First-principles data

ordered SrCa$_{2}$Sn$_{0.5}$Ge$_{0.5}$S$_{4}$ [No. 8] by r²SCAN+rVV10 → formation enthalpy -1.95 eV/atom
YCrS$_{3}$ [No. 62] by r²SCAN → splitting between the lowest and next conduction bands at the conduction band minimum 0.56 eV, smallest energy separation to the next band among states near the valence band maximum 0.04 eV, hole effective mass in the lightest direction 0.34 m₀, largest principal effective mass of holes 2.27 m₀, depth of the highest opposite-spin valence state below the valence band maximum 0.00 eV, energy separation between the highest and second-highest valence bands at the VBM k-point 0.31 eV
TiTaWRe [No. 216] by r²SCAN → bulk modulus B$_{0}$ 248 GPa
KZnAlAs$_{2}$ [No. 156], wavelength: 630, thickness: 600, diameter: 10, bias: 0.5, gap: HSE06, bands: semilocal by AMSET (on r²SCAN's bands) → μ$_{e}$ in the photodiode 241.1 cm²/Vs, μ$_{h}$ (photodiode) 77.8 cm²/Vs